Calculated properties

When Cd3SSe6Zn4 (Cm) (-0.75% uniaxial deformation along [010]) is calculated with r2SCAN, the mean electron mass is 0.12 electron masses.
We ran PBEsol on Ba4Br10Ge (I4/m) and found that its mean electron mass is 1.30 electron masses.
When BiBr3 (R-3) is calculated with r2SCAN+D3(BJ), the mean electron mass is 0.71 electron masses.
When AlO6SbZn2 (R3) is calculated with r2SCAN, the mean electron mass is 0.28 electron masses.
When Cd2Zn2Se3Te (C2) (+0.5% biaxial strain in the (001) plane) is calculated with HSE06, the mean electron mass is 0.11 electron masses.
When Ag7F31Zr6 (R-3) (+0.5% uniaxial deformation along [11-20]) is calculated with HSE06, the mean electron mass is 0.72 electron masses.
When Ag2HgOSiTe3 (Cm) is calculated with HSE06, the mean electron mass is 0.16 electron masses.
We ran PBEsol on ordered Ga0.25Al0.75N (P-43m) and found that its mean electron mass is 0.45 electron masses.
We ran LDA on C54H58Sn2 (P-1) and found that its mean electron mass is 1.31 electron masses.
When YAgSe2 (R-3m) (on the lattice of ScAgSe2) is calculated with LAK, the mean electron mass is 0.70 electron masses.
When BaPb2SeTe2 (Immm) (keeping the SrPb2Te2Se lattice) is calculated with GLLB-SC, the mean electron mass is 0.22 electron masses.
When ordered PbZn2S0.5Se2.5 (P3m1) is calculated with SOGGA11, the mean electron mass is 0.97 electron masses.
When AlCaInSe4 (I-4) (-1% biaxial strain parallel to (100)) is calculated with PBEsol, the mean electron mass is 0.25 electron masses.
When Y2ZnSnO6 (C2/m) (on the lattice of Y2ZnPtO6) is calculated with HSE06, the mean electron mass is 0.43 electron masses.
When BaCrCuF6 (C2) is calculated with PBEsol (remark: doubtful), the mean electron mass is 4.08 electron masses.
When CaFO (C2/m) (+2.4% biaxial strain parallel to (001)) is calculated with mBEEF, the mean electron mass is 1.38 electron masses.
When MgPb3SnTe5 (R3m) (-3% uniaxial deformation along [11-20], cell otherwise fixed) is calculated with PBEsol (remark: doubtful: the gap is so narrow that the bands may be inverted), the mean electron mass is 0.18 electron masses.
We ran N12 on BaCF (C2/m) and found that its mean electron mass is 0.95 electron masses.
We ran r2SCAN on ClCs2I3Mg (Immm) and found that its mean electron mass is 0.44 electron masses.
When CdZn3S2Se2 (Cmm2) (on the lattice of PbZn3S2Se2) is calculated with r2SCAN, the mean electron mass is 0.14 electron masses.
We ran GLLB-SC on Br6PdS2 (P-1) (P = 4 GPa) and found that its mean electron mass is 0.49 electron masses.
When SrBiO3 (P21/c) is calculated with r2SCAN, the mean electron mass is 0.37 electron masses.
When AsAuO6Sr2 (C2/m) is calculated with PBEsol (remark: doubtful), the mean electron mass is 3.52 electron masses.
When InSe (C2/m) (-1.5% biaxial (100) strain at constant perpendicular cell length) is calculated with HSE06+D3, the mean electron mass is 0.23 electron masses. When unstrained InSe (phase not stated) is measured, the electron mass is 0.143 m_e.
When ordered Mg0.5Cd0.5O (P4/nmm) is calculated with HSE06, the mean electron mass is 0.28 electron masses.
We ran vdW-DF3-opt2 on BaHfS4Sr (Cmmm) (+0.5% biaxial strain parallel to (001)) (remark: doubtful) and found that its mean electron mass is 0.25 electron masses.
When Y2ScBiS6 (C2/m) (on the lattice of Y2LuScS6) is calculated with AK13, the mean electron mass is 0.53 electron masses.
We ran rVV10 on COSe (R3m) (P = 1 GPa) (remark: doubtful) and found that its mean electron mass is 1.20 electron masses.
We ran r2SCAN on Na4LiI5 (R-3m) (+2% biaxial strain in the (11-20) plane, other dimensions held) and found that its mean electron mass is 0.29 electron masses.
We ran HSE06 on BaS6Ta2 (C2/m) and found that its mean electron mass is 0.74 electron masses.
When Mg2S4Sn (Fd-3m) is calculated with r2SCAN, the mean electron mass is 0.16 electron masses.
When CSe2 (Pbcn) is calculated with r2SCAN+D3(BJ) (remark: doubtful), the mean electron mass is 1.11 electron masses.